## T-phase (P42/nmc) Hf0.5Zr0.5O2 (101) film with 6 layers of metal ions and vacuum on both sides, indexed on a 3.6 × 3.6 × 5.2 Å cell, Hf and Zr in alternate planes, bare, doped with 1 Ti for Hf per 45 Å² cell, dopants in the middle layers
r2SCAN on r2SCAN+rVV10 geometries results
remark: not checked against measurements
energy to dissolve rutile TiO2 in the host and precipitate monoclinic HfO2: 0.158 eV per Ti
vacuum-level step change abs(ΔE_vac(doped) − ΔE_vac(undoped)): 0.02 eV